RhSbO4 [I41md], electrons in the conduction band; HSE06 with spin–orbit coupling; Seebeck coefficient at 300 K (doping 1e+18 per cm³) -387 μV/K; Seebeck coefficient at 300 K (doping 1e+19 per cm³) -198 μV/K; Seebeck coefficient at 300 K (doping 1e+20 per cm³) -60 μV/K